Calculated properties

With r2SCAN meta-GGA, we obtain for orthorhombic V4WRu (space group Cmmm) a plasma frequency of 5.61 eV, a rms Fermi velocity of 6.02 ×10⁵ m/s, a resistivity times mean free path of 9.84 ×10⁻¹⁶ Ω m², a lowest plasma frequency of 5.05 eV, a highest plasma frequency of 6.04 eV and a resistivity times mean free path along best axis of 8.64 ×10⁻¹⁶ Ω m².

Calculations on orthorhombic Cu2AuSi (space group Pnma) with r2SCAN meta-GGA yield a colour CIELAB (L*) of 78, a colour CIELAB (a*) of 0.00, a colour CIELAB (b*) of 0.00 and a colour CIELAB (C*) of 0.00.

Calculations on rhombohedral Y7CoI12 (space group R-3) with r²SCAN+rVV10 yield an energy above hull of 0.0 meV/atom, a cohesive energy of 4.05 eV/atom, a density of 5.04 g/cm³ and a formation energy with spin-orbit coupling of -1.391 eV/atom.

With r2SCAN meta-GGA, we obtain for NaPt(SO4)2 (space group C2/m) a nearest neighbours (S–O) of 1.44 Å, a nearest neighbours (Pt–O) of 2.04 Å and a nearest neighbours (Na–O) of 2.35 Å.

With r2SCAN meta-GGA, we obtain for Y3Sc2Cu3 (space group Immm) a computed band gap of 0.0 eV.

Calculations on tetragonal Zr12Zn3Al (space group P4/mmm) with r2SCAN meta-GGA yield an interband ε2 (3 eV) of 15 and an interband ε2 (5 eV) of 6.2.

With r²SCAN+rVV10, we obtain for monoclinic Ta2PdSe4S2 (space group C2/m) a field gradient Vzz (Ta) of 12.3 ×10²¹ V/m², a field gradient's asymmetry (Ta) of 0.95, a quadrupole coupling size (Ta) of 944 MHz, a highest NQR line (Ta) of 182 MHz, a field gradient Vzz (S) of 6.02 ×10²¹ V/m² and a field gradient's asymmetry (S) of 0.26.

Calculations on orthorhombic Rh3Zn3Ga (space group Cmmm) with r2SCAN meta-GGA yield a field gradient Vzz (Ga) of 6.44 ×10²¹ V/m², a field gradient's asymmetry (Ga) of 0.78, a quadrupole coupling size (Ga) of 26.6 MHz and a highest NQR line (Ga) of 14.6 MHz.

Calculations on Ba3Sc2O5S (space group P4/mmm) with r²SCAN shifted to the HSE06 gap yield a refractive index at long wavelengths of 2.07, an electronic permittivity of 4.30, a refractive index at 589 nm of 2.13, a birefringence at long wavelengths of 0.028, a birefringence at 589 nm of 0.036 and a Abbe number of 26.

Calculations on tetragonal K2PdBr2Cl4 (space group I4/mmm) with r²SCAN+rVV10 yield an electrons per atom (filled shells, K 3p) of 6.0, a band centre from the valence band top (filled shells, K 3p) of -11.87 eV, an electrons per atom (filled shells, Pd 4d) of 8.3, a band centre from the valence band top (filled shells, Pd 4d) of -3.66 eV, an electrons per atom (filled shells, Br 4p) of 5.4 and a band centre from the valence band top (filled shells, Br 4p) of -1.42 eV.

Calculations on orthorhombic ScRh6Al5 (space group Cmmm) with r2SCAN meta-GGA yield a colour CIELAB (L*) of 73, a colour CIELAB (a*) of 2, a colour CIELAB (b*) of 1 and a colour CIELAB (C*) of 2.

With r2SCAN meta-GGA, we obtain for rhombohedral AuSnSe2 (space group R-3m) an interband ε2 (0.5 eV) of 3.8, an interband ε2 (0.75 eV) of 3.2, an interband ε2 (1 eV) of 12, an interband ε2 (1.25 eV) of 22, an interband ε2 (1.5 eV) of 20 and an interband ε2 (2 eV) of 13.